Computed values

Within r2SCAN-L, cubic intermetallic VFe₃ (#221) (+0.5% uniaxial strain along [111]) (remark: doubtful) is found to have a density of states N(E) averaged over approximately EF ± 0.2 eV of 1.010 states/eV per atom, a mean Fermi velocity ⟨vF⟩ of 2.300 10⁵ m/s, a spin polarization around the Fermi energy of -81.22 %, a largest on-site spin moment of 2.136 μ_B, a strain energy per atom of -0.191 meV/atom and an axial stress under uniaxial loading (tensile positive) of -1.170 GPa.